Computed values

HSE06 hybrid DFT predicts that Rh5Pd [P4/mmm] has a density of electronic states g(E) within roughly 0.2 eV on either side of the Fermi level of 0.994 states/eV per atom. HSE06 hybrid DFT predicts that the (10-11) surface of Cu3Si2 [R-3m] (4.6 Å film) (remark: doubtful) has a density of electronic states g(E) within roughly 0.2 eV on either side of the Fermi level of 0.217 states/eV per atom. DFT-LDA predicts that the neutral Hf_i defect in tetragonal Hf3Si2 [P4/mbm, #127] (30-atom cell) has a density of electronic states g(E) within roughly 0.4 eV on either side of the Fermi level of 0.524 states/eV per atom. r2SCAN meta-GGA predicts that the (001) facet of cubic dizirconium carbide [Fd-3m, #227] (4.7 Å film) has a surface formation energy of 1.77 J/m^2. HSE06 hybrid DFT predicts that the neutral V_Te defect (site 2 of 4) in orthorhombic TiMo3Te8 [Pmm2, #25] (24-atom cell, from the pure elements) (remark: doubtful: it includes the strain energy of another functional's geometry) has a defect formation energy of 3.19 eV. r²SCAN+SOC predicts that orthorhombic Zr6AlGaSe2 [Amm2, #38] has a density of electronic states g(E) within roughly 0.4 eV on either side of the Fermi level of 0.585 states/eV per atom and an excess enthalpy over a mechanical mixture of Cmcm Zr3AlSe and Cmcm Zr3GaSe of 0.775 meV atom⁻¹. PBEsol+D3(BJ) predicts that triclinic Ag2HgGeTeS3 [P1, #1] has a CBM effective mass of 0.08 m₀. r²SCAN+SOC gives the neutral V_Pt defect in tetragonal PtPdCu6 [P4/mmm, #123] (32-atom cell) a density of electronic states g(E) within roughly 0.4 eV on either side of the Fermi level of 0.366 states/eV per atom. DFT (PBEsol) predicts that orthorhombic BaSr2FeO5 [Immm, #71] (remark: doubtful) has a formation energy of -2.40 eV per atom. PET-MAD-S 1.6 (machine-learned potential) predicts that tetragonal Al2PBi [I-42d, #122] has a G_VRH of 33.62 GPa, an E_VRH of 84.94 GPa, a c11 of 91.06 GPa, a c12 of 44.34 GPa, a c13 of 44.65 GPa and a c33 of 88.21 GPa. HSE06 hybrid DFT gives HfNi2Si2 [P4/nmm] a density of electronic states g(E) within roughly 0.2 eV on either side of the Fermi level of 0.300 states/eV per atom. DFT (PBEsol) gives Ba3SrN2FBr [Pm] a formation energy of -1.61 eV per atom. DFT (PBEsol) predicts that the (010) facet of orthorhombic Pt2GeBi [Pbcm, #57] (3.6 Å film) has a workfunction of 4.63 eV. HSE03 predicts that the (11-20) facet of rhombohedral SrNiSi2 [R3m, #160] (5.8 Å film) has a density of electronic states g(E) within roughly 0.2 eV on either side of the Fermi level of 0.362 states/eV per atom. HSE06 hybrid DFT gives monoclinic CuAg3Sb4 [Cm, #8] (remark: doubtful: it includes the strain energy of another functional's geometry) a formation energy of 0.15 eV per atom. DFT (PBEsol) gives the neutral V_Pd defect in tetragonal MnPt4PdAs [P4/mmm, #123] (28-atom cell, from the pure elements) a defect formation energy of 1.68 eV.